Simulation summary

GaInPd2Ti2 (P-6m2) was studied in rVV10 (remark: doubtful: it includes the strain energy of another functional's geometry), where its ΔHf equals -0.45 eV atom⁻¹.

Within r2SCAN, monoclinic HfO2 (P21/c) (uniaxially strained by -3.6% along [100]) is found to have a minimum optical phonon frequency ω_min at the Γ point (imaginary modes negative) of 133.7 cm^-1, a κl,avg (300 K) of 14.05 W/(m·K) and an average κL at 300 K (isotopically pure) of 14.10 W/(m·K). As measured, unstrained HfO2 (monoclinic, P21/c) has a thermal conductivity of 1.14 W/(m K).

Within PBEsol, Ag3Bi6Ni2Pt (R-3) ((0001) in-plane biaxial strain of -0.5%) is found to have a mean atomic volume of 22.5 Å³ per atom.

Within mBEEF, Co3Ni5 (P2/m) is found to have a calculated energy gap of 0.00 eV.

Within MS0, InAlO2 (P63/mmc) is found to have a ΔHf of -2.33 eV atom⁻¹.

As2Bi4S3Se (Cm) was studied in r2SCAN (remark: doubtful), where its effective mass of electrons equals 0.21 m_e.

Within LAK, AsCaSc (P4/nmm) is found to have a mean atomic volume of 24.0 Å³ per atom.

Within PET-OMAD-S (machine-learned potential), CaCd2Sn2Sr (P3m1) is found to have an arithmetic mean of the Voigt and Reuss shear moduli of 30.40 GPa, an E_VRH of 74.24 GPa, an elastic modulus C11 of 91.88 GPa, an elastic modulus C12 of 39.22 GPa, an elastic modulus C13 of 20.17 GPa and an elastic modulus C33 of 66.76 GPa.